With r2SCAN, we obtain for CsCl-type DyAl a real part of the dielectric function at 633 nm of -1.0 and an imaginary part of the relative permittivity at 633 nm of 34.

Calculations on SnTeS4 (P2/m, no. 10) with r2SCAN+rVV10 yield an E above hull of 57 meV per atom, an energy of cohesion of 3.25 eV/atom, a crystal density of 4.33 g/cm3 and a formation energy E_f calculated with spin–orbit coupling (SOC) of -0.193 eV/atom.

Calculations on KLiThTe3 (P2_1/m, no. 11) with r2SCAN+rVV10 yield a barycentre of the filled part of the Te 5s band referenced to the valence band edge E_v of -9.74 eV, a Te 5p orbital occupancy per atom of 4.7 and a barycentre of the filled part of the Te 5p band referenced to the valence band edge E_v of -1.32 eV.

With HSE06, we obtain for Pd2BiAs (R-3m, no. 166) a calculated band gap E_g of 0.00 eV.

Calculations on CaTi3Bi4 (Fmmm, no. 69) with r2SCAN yield an intensity reflection coefficient at 450 nm of 45 %, an intensity reflection coefficient at 550 nm of 48 %, an intensity reflection coefficient at 633 nm of 55 % and an intensity reflection coefficient at 650 nm of 56 %.

Calculations on KAmSe4 (P4/nbm, no. 125) with r2SCAN+rVV10 yield a site-projected magnetic moment of Am of 6.12 μB and a site-projected magnetic moment of Se of -0.06 μB.

Calculations on Fe2TcBr8 (C2/m, no. 12) with r2SCAN+U+rVV10 yield an E above hull of 92 meV per atom and a crystal density of 4.36 g/cm3.

With r2SCAN, we obtain for BaMg2Au4Al (R-3m, no. 166) a position of the reflectivity dip of 570 nm and a reflectivity at the dip wavelength of 63 %.